Computed values

With PBEsol ΔSCF on r²SCAN geometries, we obtain for the (Zn(i)–Ag(Zn)) defect complex in wurtzite ZnO (charge +1, atom: Ag with 5 O at 2.12 to 2.59 Å and 5 Zn at 2.40 to 2.66 Å, part of the defect) (remark: such values missed their lab check, which had only other elements) an Ag 3d core-level shift with respect to Ag_Zn in the -1 charge state of 2.22 eV.